Calculated properties

- baddeleyite-type HfO2, Al_Hf-Al_Hf, charge -1, spin 1/2, about C1 symmetry, nucleus: Hf with 7 O at 2.03 to 2.32 Å, 4.81 Å from the atom with the most spin: HSE06 (remark: this charge is never the stable one; the isotropic part lacks core polarization) Hf-177 isotropic HFCC 1.37 MHz, ¹⁷⁷Hf anisotropic hyperfine parameter b (A∥ = a + 2b) 0.26 MHz